First-principles data

formula & symmetry & system & functional & remark & result \\
\hline
1T-hafnium disulfide & - & hafnium-site tantalum (Ta_Hf) & r2SCAN+rVV10 with HSE06 band edges & - & ZPL energy for hole capture by the 0 charge state 1.39 eV; lattice reorganization energy λ (h⁺ capture, initial q = 0) 0.28 eV; mean phonon energy Eph for capture of a hole by the 0 charge state 32 meV; Huang–Rhys factor (lower bound) for hole capture in the 0 charge state 8.6; classical barrier for nonradiative hole capture in charge state 0 1.10 eV; PL peak position for radiative hole capture by the 0 charge state 1.11 eV \\
CaAl2O4 & P21/c & N on O's site, site 4e at 0.21 0.07 0.04 & r2SCAN with HSE06 band edges & - & ZPL energy for electron capture by the 0 charge state 3.21 eV; Franck-Condon shift dFC for capture of an electron by a center of charge 0 1.26 eV; average phonon energy for electron capture in charge state 0 69 meV; lower limit of the Huang-Rhys parameter for electron capture at q = 0 18.3; classical NMP barrier (e⁻ capture, initial charge state 0) 0.75 eV; emission peak energy for radiative electron capture in charge state 0 1.95 eV \\
wurtzite aluminum nitride & P6₃mc & nitrogen-site arsenic (As_N) & HSE06 & - & ZPL energy for electron capture by the +1 charge state 4.34 eV; Franck-Condon shift dFC for capture of an electron by a center of charge +1 0.75 eV; average phonon energy for electron capture in charge state +1 77 meV; lower limit of the Huang-Rhys parameter for electron capture at q = +1 9.8; classical NMP barrier (e⁻ capture, initial charge state +1) 4.27 eV; emission peak energy for radiative electron capture in charge state +1 3.59 eV \\
Al₄SnO₇ & Pmn2₁ & interstitial aluminum (Alᵢ) & r2SCAN with HSE06 band edges & further charges may be stable & ZPL energy for hole capture by the +1 charge state 2.42 eV; lattice reorganization energy λ (h⁺ capture, initial q = +1) 0.98 eV; mean phonon energy Eph for capture of a hole by the +1 charge state 62 meV; Huang–Rhys factor (lower bound) for hole capture in the +1 charge state 15.9; classical barrier for nonradiative hole capture in charge state +1 0.52 eV; PL peak position for radiative hole capture by the +1 charge state 1.43 eV \\
Mg3CdTe4 & P-4m2 & Li on Cd's site & r2SCAN+rVV10 with HSE06 band edges & further charges may be stable & ZPL energy for electron capture by the 0 charge state 2.15 eV; Franck-Condon shift dFC for capture of an electron by a center of charge 0 0.44 eV; average phonon energy for electron capture in charge state 0 23 meV; lower limit of the Huang-Rhys parameter for electron capture at q = 0 19.1; classical NMP barrier (e⁻ capture, initial charge state 0) 1.70 eV; emission peak energy for radiative electron capture in charge state 0 1.72 eV \\
ordered CdSiAs₀.₅P₁.₅ & C2 & phosphorus vacancy defect (Vac_P), multiplicity 4, Wyckoff letter c, fractional position 0.25, 0.24, 0.3 & r2SCAN with HSE06 band edges & further charges may be stable & ZPL energy for hole capture by the -1 charge state 0.98 eV; lattice reorganization energy λ (h⁺ capture, initial q = -1) 0.16 eV; mean phonon energy Eph for capture of a hole by the -1 charge state 32 meV; Huang–Rhys factor (lower bound) for hole capture in the -1 charge state 4.9; classical barrier for nonradiative hole capture in charge state -1 1.08 eV; PL peak position for radiative hole capture by the -1 charge state 0.82 eV \\
Ba₄Nb₂O₉ & P6₃/m & barium-site thulium (Tm_Ba), 4f position, fractional coordinates 1/3, 2/3, 0.14 & r2SCAN with HSE06 band edges & - & ZPL energy for hole capture by the 0 charge state 4.00 eV; lattice reorganization energy λ (h⁺ capture, initial q = 0) 1.09 eV; mean phonon energy Eph for capture of a hole by the 0 charge state 65 meV; Huang–Rhys factor (lower bound) for hole capture in the 0 charge state 16.9; classical barrier for nonradiative hole capture in charge state 0 1.92 eV; PL peak position for radiative hole capture by the 0 charge state 2.90 eV \\
3C-silicon carbide & F-43m & silicon vacancy defect (Vac_Si) & HSE06 & - & ZPL energy for hole capture by the +1 charge state 1.39 eV; lattice reorganization energy λ (h⁺ capture, initial q = +1) 0.37 eV; PL peak position for radiative hole capture by the +1 charge state 1.02 eV; FWHM at 300 K of the luminescence from hole capture by a centre of charge +1 0.43 eV \\